Calculated properties

PBEsol on HSE06 geometries run on β-gallium oxide [C2/m], complex formed by the oxygen vacancy and gallium-site magnesium (V_O–Mg_Ga), charge 0, spin 1/2, on the O site with 3 Ga at a mean 1.91 Å and the Ga site with 6 O at a mean 2.00 Å, about C1 symmetry, nucleus: O with 3 Ga at 1.85 to 1.91 Å, 3.47 Å from the atom with the most spin (remark: this charge is never the stable one) finished: ¹⁷O Fermi contact term = -19.8 MHz, electron–nuclear dipolar coupling constant T for ¹⁷O (A∥ = A_iso + 2T) = -1.68 MHz, electric quadrupole interaction constant eQV_zz/h of O-17 = 6.84 MHz, Voronoi spin population of the atom = 0.018 electrons
CCSD(T)//PBE0-D3(BJ) run on gas-phase reaction Sb(iBu)Cl2 → SbCl2 + iBu finished: enthalpy of bond dissociation at 298 K = 244.9 kJ/mol
rev-vdW-DF2 run on reaction COH* → OH* + C* on Si-terminated hexagonal MoSi2(10-11) (remark: not checked against measurements) finished: reaction energy with each species adsorbed separately = -1.46 eV
HSE06//r2SCAN+rVV10 run on Si(111), with one H on each top Si atom, after adsorbing 5.2 HCl per nm², reaction HCl(g) → HCl(surface, split or whole), 1.15 nm² cell (remark: r2SCAN+rVV10 missed its lab check on metals; a rebuilt layer, which a real surface needn't reach) finished: average reaction energy from zero to this coverage = -0.52 eV, ΔEr averaged over the coverage interval starting at 3.5 nm⁻² and ending at this coverage = -0.61 eV
DFT-HSE06 run on LiCaSi2 [Pnma], r2SCAN structure, axes b < a < c finished: ρλ along the a axis at constant λ = 37.7 ×10⁻¹⁶ Ω m², product of bulk resistivity and electron mean free path for current along b, with constant mean free path = 16.3 ×10⁻¹⁶ Ω m², c-axis ρ₀λ figure of merit in the constant-mean-free-path approximation = 50.9 ×10⁻¹⁶ Ω m², resistivity × mean free path (constant MFP, based on direction-averaged conductivity) = 27.9 ×10⁻¹⁶ Ω m²
scalar-relativistic CCSD(T) run on lithium–nitrogen neutral-atom pair in isolation, lowest potential curve found, separated-atom asymptote set to zero (remark: not checked against measurements) finished: potential energy of interaction with the atoms 1.2 Å apart = 2.170 eV, potential energy of interaction with the atoms 1.3 Å apart = 0.581 eV, potential energy of interaction with the atoms 1.4 Å apart = -0.384 eV, potential energy of interaction with the atoms 1.5 Å apart = -0.932 eV
transition-state theory on optB88-vdW//r2SCAN+rVV10 run on methylated amorphous SiO2 with 2.8 × 10¹⁴ Si-CH3/cm² and 1.4 × 10¹⁴ OH/cm² (SiOCH model), reaction CoCp(CO)2 → Co(C5H5)(CO)* + CO (CoCp(CO)2 = dicarbonyl(cyclopentadienyl)cobalt), 10 Pa gas pressure, 1.45 nm² cell (remark: r2SCAN+rVV10 missed its lab check on sticking probabilities; one patch of a glass that a learned potential made; the slab may have a lower form; with estimated vibrations) finished: log10 of the site-normalized net reaction rate in s⁻¹ at 150 °C, with competing channels neglected = -15.9, log10 of the site-normalized net reaction rate in s⁻¹ at 250 °C, with competing channels neglected = -12.5, log10 of the site-normalized net reaction rate in s⁻¹ at 350 °C, with competing channels neglected = -10.3, log10 of the site-normalized net reaction rate in s⁻¹ at 450 °C, with competing channels neglected = -8.7
PBE0-D3(BJ)//ωB97X-D3(BJ) run on gas-phase dissociative ionization e⁻ + PdCl2(PMe3) → PdCl2⁺ + PMe3 + 2 e⁻ (remark: not checked against measurements) finished: thermodynamic energy threshold E_thr at 0 K = 13.42 eV